Calculated properties

Q: What does HSE06 give for the (110) surface of VRu3Si2 in P4/mmm (4.1 Å film) (remark: doubtful: it includes the strain energy of another functional's geometry)?
A: The surface energy is 2.3 J/m2.

Q: What does HSE06 give for a (100)-oriented slab of Ni<sub>2</sub>AuZn (about 8 Å thick (on the ordered crystal's own axes))?
A: The calculated band gap is 0.0 eV.

Q: What does LDA give for Na substituting for Ga in chalcopyrite CuGaS2 in I-42d (1 in 8)?
A: The net spin moment of the cell is 0.000 μB and the largest spin moment on one atom is 0.000 μB.

Task: estimate the PET-OMat-S (machine-learned potential) result for Cd<sub>3</sub>HgSe<sub>4</sub> in No. 38.
Answer: shear modulus (Hill average) 14.62 GPa, Young's modulus (Hill average) 39.42 GPa, Poisson's ratio (Hill average) 0.349, longitudinal speed of sound in a polycrystal 3.270 km/s, transverse speed of sound in a polycrystal 1.577 km/s and elastic Debye temperature 169.6 K

Task: estimate the r2SCAN result for a neutral oxygen monovacancy (4-fold site) in MgFeCo<sub>3</sub>O<sub>8</sub> in No. 166 (26-atom cell).
Answer: density of states within about 0.4 eV of the Fermi level 0.417 states/eV per atom, spin polarisation near the Fermi level -3.35 %, net spin moment of the cell 12.87 μB and largest spin moment on one atom 3.870 μB

Task: estimate the HSE06+D3(BJ) result for an ultrathin sheet of InGaS<sub>3</sub> in No. 36 (1 layer).
Answer: ionization energy 7.5 eV

Task: estimate the r2SCAN result for a (110) film of PtAuGa2 (about 9 Å thick (on the ordered crystal's own axes), with In for the outermost Ga) (remark: doubtful).
Answer: density of states within about 0.2 eV of the Fermi level 0.466 states/eV per atom

Task: estimate the HSE12s result for neutral antisite hafnium on the tin sublattice in HfZrSn in No. 62 (24-atom cell).
Answer: density of states within about 0.4 eV of the Fermi level 0.645 states/eV per atom

Task: estimate the PBEsol result for KTlTe<sub>5</sub> in No. 8.
Answer: density of states within about 0.4 eV of the Fermi level 0.206 states/eV per atom

Q: What does r2SCAN give for BaCaPt2Ga2 in P-3m1?
A: The energy of formation is -0.9 eV/atom.

Q: What does PET-OMat-S (machine-learned potential) give for Zn substituting for Pt (5-fold site) in Sr3Pt4Ga7 in P-1 (1 in 8)?
A: The substitution energy is 1.4 eV.

Task: estimate the PBEsol result for HfTiMo<sub>2</sub>W<sub>2</sub>O<sub>18</sub> in No. 107 (remark: doubtful: two programs disagree under PBEsol).
Answer: net moment 0.2 μB/atom